Calculated properties

Formula	Symmetry	Case	Method	Remark	Surface energy γ [J/m^2]
CuAu2Ca2(100) surface	Immm	8.4 Å film	r2SCAN meta-GGA	-	0.93
RuN2(001) surface	Pnnm	6.7 Å film	DFT (PBEsol)	-	1.73
HgAg2GeSe4(100) surface	I-42m	5.9 Å film	HSE06 hybrid DFT	doubtful: it includes the strain energy of another functional's geometry	0.35
WV(100) surface	Cmmm	13.8 Å film	r²SCAN+D3(BJ)-ATM	doubtful: it includes the strain energy of another functional's geometry	3.82
In6P2As3Sb(110) surface	P2/m	10.3 Å film	DFT (PBEsol)	-	0.59
PtAu3	I4/mmm	(100) surface, 8.2 Å film	r2SCAN meta-GGA	-	1.30
CuIrRu(101) surface	P4/nmm	10.4 Å film	HSE06 hybrid DFT	doubtful: it includes the strain energy of another functional's geometry	2.66
InAgAu(110) surface	I4mm	9.0 Å film	OFR2	doubtful: it includes the strain energy of another functional's geometry	0.64
Ti3Au4Al	I4/mmm	(100) surface, 8.8 Å film	PET-OMat-S (machine-learned potential)	-	1.31
InZnAg2(100) surface	I4/mmm	4.1 Å film	HSE06 hybrid DFT	doubtful: it includes the strain energy of another functional's geometry	0.72
IrSc2Mg(110) surface	P4/mmm	4.4 Å film	DFT (PBEsol)	-	1.19
AlGa3As2Sb2(010) surface	Cm	10.5 Å film	r2SCAN meta-GGA	-	0.58
SnVO4(100) surface	I4_1md	9.8 Å film	HSE06 hybrid DFT	doubtful: it includes the strain energy of another functional's geometry	0.78
Sc2PdCu2	I4/mmm	(110) surface, 11.6 Å film	DFT (PBEsol)	-	1.42
Pd2B(010) surface	Pnnm	5.1 Å film	r²SCAN+SOC	doubtful: it includes the strain energy of another functional's geometry	1.75
La2NSeF(110) surface	C2/m	11.4 Å film	HSE06 hybrid DFT	-	0.83
SrSnS2	P21/m	(010) surface, 8.3 Å film	DFT (PBEsol)	-	0.50
CuScOS(11-20) surface	R-3m	7.2 Å film	DFT (PBEsol)	-	0.84
GaAl3As2Sb2	P3m1	(11-20) surface, 8.3 Å film	MS1	doubtful: it includes the strain energy of another functional's geometry	0.54
AlZn2Ba(11-20) surface	R3m	6.5 Å film	vdW-DF-cx	-	1.03
InPd2Ce(10-10) surface	P6_3/mmc	4.0 Å film	r2SCAN meta-GGA	doubtful: it includes the strain energy of another functional's geometry	1.35
Au3V(10-10) surface	P6_3/mmc	9.9 Å film	DFT-LDA	not the ground state; doubtful: it includes the strain energy of another functional's geometry	1.43
TiZrAs(100) surface	I4/mmm	3.7 Å film	r²SCAN+SOC	doubtful: it includes the strain energy of another functional's geometry	1.99
RuYSi(100) surface	P4/nmm	14.6 Å film	HISS	doubtful: it includes the strain energy of another functional's geometry	1.96
Co3Fe5(100) surface	I4/mmm	9.9 Å film	HISS	doubtful: it includes the strain energy of another functional's geometry	2.17
Bi2AuMg6(10-10) surface	P-62m	6.6 Å film	SCAN+rVV10	doubtful: it includes the strain energy of another functional's geometry	0.66
GaNiRuV(100) surface	I-4m2	3.8 Å film	MACE-MPA-0 (machine-learned potential)	-	1.93
In4Ti5(110) surface	I4/mmm	14.3 Å film	DFT-LDA	doubtful: it includes the strain energy of another functional's geometry	1.88
CuAuTiHf(110) surface	P4mm	9.3 Å film	DFT-LDA	doubtful: it includes the strain energy of another functional's geometry	2.19
AgPS(100) surface	Pnma	11.8 Å film	r²SCAN+rVV10	doubtful: it includes the strain energy of another functional's geometry	0.41
high-temperature BaSiO3(001) surface	-	18.7 Å film	SCAN+rVV10	doubtful: it includes the strain energy of another functional's geometry	0.58
Mo2AsS2(010) surface	P2_1/m	9.5 Å film	r2SCAN meta-GGA	-	1.21